First-principles data

Hf₂Ti₂BiSb (No. 107) / SevenNet-0 (machine-learned potential) / Hill shear modulus: 19.15 GPa / E_Hill: 54.39 GPa / single-crystal elastic constant C11: 109.5 GPa / single-crystal elastic constant C12: 104.0 GPa / single-crystal elastic constant C13: 113.6 GPa / single-crystal elastic constant C33: 200.4 GPa